With PBEsol + Landauer transport, we obtain for the WC (33$\bar{6}$2) twin boundary (remark: the same calculation in r2SCAN missed its lab check on pure metals' clean boundaries) an area-specific resistance of 11.2 fΩ m², a R̄ of 77.4 % and a Landauer G/A of 0.06919 ×10¹⁵ S/m².
With r²SCAN + Landauer transport, we obtain for the N-terminated rock-salt TaN(111) / CsCl-type NiAl(110) junction (bottom layer named first, 11:8 surface-cell coincidence, residual strain ≤ 1.8%, close-packed rows at 8° to those of the preceding crystal) (remark: this method missed its lab check on sharp joins of pure metals; an idealized interface; a form of nearly equal energy has another resistance; a layer is distorted or partly rebuilt) an area-specific resistance of 6.66 fΩ m² and a Landauer G/A of 0.1342 ×10¹⁵ S/m².